## Gd3NbO7 (P-1)
r2SCAN results
stiffness matrix element C11: 279 GPa
stiffness matrix element C12: 112 GPa
stiffness matrix element C13: 118 GPa
stiffness matrix element C22: 239 GPa
stiffness matrix element C23: 98.8 GPa
stiffness matrix element C33: 289 GPa